Computed values

compound & space group & system & functional & NH₃ adsorption energy (HSE06) [eV] \\
\hline
calcium beryllium zinc phosphide (Ca₂BeZn₃P₄) & P3̄m1 & (0001) slab & the study of adsorption in HSE06 (starting from r2SCAN's structures) & -1.05 \\